[r²SCAN+rVV10] KAg2SbS4 (I-42m): cohesive energy = 3.27 eV per atom
[r²SCAN+rVV10] α-SrAl2O4: cohesive energy = 6.33 eV per atom
[DFT-r2SCAN] spinel CdCr2S4: cohesive energy = 3.85 eV per atom
[DFT-r2SCAN] Cu3Au-type HfRh3: cohesive energy = 6.45 eV per atom
[DFT-r2SCAN] defect chalcopyrite HgGa2S4 (I-4): cohesive energy = 3.24 eV per atom
[r²SCAN+rVV10] rock-salt LaSb (Fm-3m): cohesive energy = 5.03 eV per atom; vs experiment: cohesive energy = 913 kJ/mol (heats of formation)
[RPA] NiSO4 (Cmcm), on the r2SCAN+U structure: cohesive energy = 4.17 eV per atom
[DFT-r2SCAN] L12 ThRh3: cohesive energy = 6.28 eV per atom
[RPA] CdCl2-type NiCl2, r2SCAN+U+rVV10 relaxed structure: cohesive energy = 3.17 eV per atom; vs experiment: cohesive energy = 3.33 eV per atom
[DFT-r2SCAN] EuCd2P2 (P-3m1): cohesive energy = 2.99 eV per atom
[DFT-r2SCAN] rock-salt LuN: cohesive energy = 6.58 eV per atom
[DFT-r2SCAN] K2Zn(CN)4 (Fd-3m): cohesive energy = 5.00 eV per atom
[diffusion Monte Carlo] zinc-blende BP (F-43m), based on the r2SCAN crystal structure: cohesive energy = 5.20 eV per atom; vs experiment: cohesive energy = 984 kJ/mol (heats of formation)
[r²SCAN+rVV10] NaBa2Cu3S5 (C2/m): cohesive energy = 4.24 eV per atom
[DFT-r2SCAN] LiNO3 (R-3c): cohesive energy = 4.01 eV per atom
[AFQMC] α-quartz GeO2, based on the r2SCAN crystal structure: cohesive energy = 4.99 eV per atom; vs experiment: cohesive energy = 4.9094 eV per atom (hexagonal, 0 K)
[r²SCAN+rVV10] half-Heusler MnIrSn: cohesive energy = 5.16 eV per atom
[RPA] Pt2B (P6_3/mmc), based on the r2SCAN crystal structure: cohesive energy = 5.74 eV per atom
[DFT-r2SCAN] chalcopyrite CdGeP2 (I-42d): cohesive energy = 3.10 eV per atom
[DFT-r2SCAN] In4Se3 (Pnnm): cohesive energy = 3.02 eV per atom
[r²SCAN+rVV10] δ-CsPbI3 (Pnma): cohesive energy = 2.84 eV per atom
[r²SCAN+rVV10] dolomite CaMg(CO3)2 (R-3): cohesive energy = 6.03 eV per atom
[DFT-r2SCAN] ZrW2O8 (P2_13): cohesive energy = 6.67 eV per atom
[RPA] CdI2-type SnSe2, structure relaxed with r2SCAN+rVV10: cohesive energy = 3.12 eV per atom; vs experiment: cohesive energy = 3.03 eV per atom (heats of formation)
[DFT-r2SCAN] full-Heusler Ru2MnGe: cohesive energy = 5.28 eV per atom
[DFT-r2SCAN] A15 V3Ir (Pm-3n): cohesive energy = 5.85 eV per atom
[DFT-r2SCAN] K3Mo10O30 (C2/m): cohesive energy = 5.51 eV per atom
[DFT-r2SCAN] Cs2Ba3(P2O7)2 (P2_12_12_1): cohesive energy = 5.47 eV per atom
[DFT-r2SCAN] Au (Fm-3m): cohesive energy = 3.39 eV per atom; vs experiment: cohesive energy = 87.3 kcal/mol (fcc, heat of sublimation)
[diffusion Monte Carlo] NaCl-type BaO, based on the r2SCAN crystal structure: cohesive energy = 5.04 eV per atom; vs experiment: cohesive energy = 235 kcal/mol (atomization energy per formula unit)
[r²SCAN+rVV10] CuP2 (P21/c): cohesive energy = 3.91 eV per atom
[r²SCAN+rVV10] defect chalcopyrite ZnIn2Te4: cohesive energy = 2.90 eV per atom